[r2SCAN + SOC] Sr2PdZrO6 [P21/c] (remark: The undoped crystal's own electrons and holes change the coefficient by 10 μV/K or more up to 10¹⁸ per cm³ at 900 K, and the second set's often at heavier doping and lower temperature too. Those values hang on the gap, and on giving electrons and holes the same relaxation time. r2SCAN usually makes a gap too narrow. HSE06 gives these bands a gap of 2.92 eV): intrinsic S at T = 900 K (DOS scattering model) = -928 uV/K
[r2SCAN + SOC] CuScW2O8 [P-1] (remark: The undoped crystal's own electrons and holes change the coefficient by 10 μV/K or more up to 10¹⁹ per cm³ at 900 K, and the second set's often at heavier doping and lower temperature too. Those values, of which some even have their sign reversed, hang on the gap, and on giving electrons and holes the same relaxation time. r2SCAN usually makes a gap too narrow. HSE06 gives these bands a gap of 2.08 eV): intrinsic S at T = 600 K (DOS scattering model) = -236 uV/K, intrinsic S at T = 900 K (DOS scattering model) = -230 uV/K
[r2SCAN + SOC] PbS2 [Pa-3] (remark: The undoped crystal's own electrons and holes change the coefficient by 10 μV/K or more up to 10¹⁹ per cm³ at 900 K, and the second set's often at heavier doping and lower temperature too. Those values hang on the gap, and on giving electrons and holes the same relaxation time. r2SCAN usually makes a gap too narrow. HSE06 gives these bands a gap of 1.00 eV): intrinsic S at T = 600 K (DOS scattering model) = 591 uV/K, intrinsic S at T = 900 K (DOS scattering model) = 410 uV/K
[HSE06 + SOC] TaRhSi [Pnma]: intrinsic S at T = 300 K (DOS scattering model) = -14 uV/K, intrinsic S at T = 600 K (DOS scattering model) = -25 uV/K, intrinsic S at T = 900 K (DOS scattering model) = -27 uV/K
[HSE06 + SOC] Ag3BiS3 [R3c]: intrinsic S at T = 900 K (DOS scattering model) = 631 uV/K
[r2SCAN + SOC] BaCdPF [P4/nmm]: intrinsic S at T = 900 K (DOS scattering model) = -764 uV/K
[HSE06 + SOC] BaSn3Te4 [Cmmm]: intrinsic S at T = 300 K (DOS scattering model) = 80 uV/K, intrinsic S at T = 600 K (DOS scattering model) = -1 uV/K, intrinsic S at T = 900 K (DOS scattering model) = -72 uV/K
[HSE06 + SOC] AuAlTe [C2/m]: intrinsic S at T = 300 K (DOS scattering model) = 8 uV/K, intrinsic S at T = 600 K (DOS scattering model) = 24 uV/K, intrinsic S at T = 900 K (DOS scattering model) = 37 uV/K